Calculated properties

[r²SCAN+DMFT at 600 K with a fixed double counting] AlNi6Co in P4/mmm: resistivity's change with a tenth of the assumed scattering rate = 34 %, paramagnet's electronic thermal conductivity at 600 K by DMFT = 30.8 W/(m K)
[r²SCAN+rVV10] zinc-blende GeSi in F-43m, (311) surface (remark: may be polar): surface energy = 1.66 J/m2